r²SCAN+rVV10 gives an unsupported 6-cation-layer (111) slab cleaved from ferroelectric o-ZrO₂ (Pca21) (polar axis c, with 1 × (OH⁻ added on the positive face and H⁺ added on the negative face), doped with 1 Ge for Zr per 46 Å² cell, dopants in the outermost cation layer at the polarization's negative face) (remark: not checked against measurements; includes a lasting rearrangement of the host) a mean effective coordination number (ECoN) of Ge of 4.8, an average Ge–ligand distance in the first coordination shell of 1.847 angstrom, a mean Bader charge qB of germanium of 2.46 e and an avg. bond-vector change (far from dopants) of 0.01 angstrom. r²SCAN+rVV10 gives a slab model of the monoclinic Hf₀.₅Zr₀.₅O₂ (1̄11) surface (P21/c, free-standing, 6 cation layers) (Hf and Zr in alternate planes, with 2 H2O taken up on each face, doped with 1 Ge for Hf per 44 Å² cell, dopants in the outermost cation layer at the face with the higher vacuum level before doping) (remark: not checked against measurements; includes a lasting rearrangement of the host) a mean effective coordination number (ECoN) of Ge of 4.9, an average Ge–ligand distance in the first coordination shell of 1.841 angstrom, a mean Bader charge qB of germanium of 2.50 e and an avg. bond-vector change (far from dopants) of 0.02 angstrom.